{"formula": "amorphous oxide of In and Ga in the atomic ratio 1:2", "case": "O atom (neighbours Ga at 1.88 Å (which has 4 O), Ga at 1.93 Å (4 O), In at 2.12 Å (6 O); 2.1 Å from the defect) at an O vacancy (charge +2; the missing O was bonded to 3 In and 1 Ga; nearest metals Ga at 2.3 Å, In at 2.3 Å, In at 2.4 Å, In at 2.7 Å and Ga at 2.9 Å)", "xc": "LAK on r2SCAN geometries", "remark": "such values missed their lab check; a learned potential made the glass", "¹⁷O quadrupolar coupling constant C_Q [MHz]": 3.77, "η_Q": 0.34}